{"formula": "BaBi2O4", "sg": "C2/m", "case": "hole transport", "xc": "HSE06+SOC", "Seebeck coefficient (1e+18 cm⁻³ doping, 300 K) [μV K⁻¹]": 689, "Seebeck coefficient (1e+19 cm⁻³ doping, 300 K) [μV K⁻¹]": 491, "Seebeck coefficient (1e+20 cm⁻³ doping, 300 K) [μV K⁻¹]": 297, "Seebeck coefficient (1e+21 cm⁻³ doping, 300 K) [μV K⁻¹]": 124}
{"formula": "ordered LaCuGe0.5Si0.5", "sg": "P-6m2", "xc": "r2SCAN", "ρ (I ∥ a) at 300 K [μΩ·cm]": 42, "c-axis resistivity at 300 K [μΩ·cm]": 200}